Computed values

B4P3As [P3m1], (11-20) facet, 8.1 Å slab by DFT (r2SCAN) -> surface energy 1.57 J/m2
ordered MoSi0.5Ge1.5 [Cm], (010) facet, 8.2 Å slab by hybrid DFT (HSE06) (remark: doubtful: it includes the strain energy of another functional's geometry) -> surface energy 2.48 J/m2
PdPtSc2 [Fm-3m], (110) facet, 11.5 Å slab by r2SCAN+SOC (remark: doubtful: it includes the strain energy of another functional's geometry) -> surface energy 1.30 J/m2
La2BiTe [I41/amd], (001) surface, 9.7 Å film by WC (remark: doubtful: it includes the strain energy of another functional's geometry) -> surface energy 0.50 J/m2
PdBaGe [P213], (001) facet, 13.5 Å slab by hybrid DFT (HSE06) (remark: doubtful: it includes the strain energy of another functional's geometry) -> surface energy 0.87 J/m2
Al2La8Ge [C2/m], (001) facet, 13.4 Å slab by DFT-LDA (remark: doubtful: it includes the strain energy of another functional's geometry) -> surface energy 1.00 J/m2
Pd2NpSi2 [I4/mmm], (100) facet, 4.0 Å slab by DFT-LDA (remark: not the ground state) -> surface energy 1.88 J/m2
AgCu [Cmmm], (001) surface, 9.6 Å film by EAM (force field) -> surface energy 1.22 J/m2
Al2IrHf [Cmcm], (010) facet, 14.3 Å slab by PET-OMat-S (machine-learned potential) -> surface energy 1.59 J/m2
FeZn2 [Cmcm], (110) surface, 10.2 Å film by DFT (PBEsol) -> surface energy 1.65 J/m2
Sr2SbBr [R-3m], (11-20) facet, 9.5 Å slab by BEEF-vdW -> surface energy 0.55 J/m2
BaCoSi [P4/nmm], (100) surface, 5.8 Å film by DFT (PBEsol) -> surface energy 0.96 J/m2